Calculated properties

crystal	case	functional	remark	initial-state In 1s binding-energy shift (relative to its element's mean in the defect-free film) [eV]	initial-state In 1s binding-energy shift (relative to the same atom without the defect) [eV]
InGaZnO4 (amorphous, low density, 5.53 g/cm³)	In atom (bonded to 5 O; 3.88 Å from the defect) at an O vacancy holding one H (charge +1; as H on metal; the missing O was bonded to 1 In, 1 Ga and 1 Zn; nearest metals Ga at 1.7 Å, Zn at 2.0 Å, In at 2.3 Å, Ga at 2.8 Å and Ga at 3.3 Å)	r2SCAN meta-GGA	not checked against measurements; a learned potential made the glass; includes a lasting rearrangement of the glass; without the cell's charged background, about 0.2 eV higher per unit of positive charge; with the core hole its sign may differ	0.09	0.20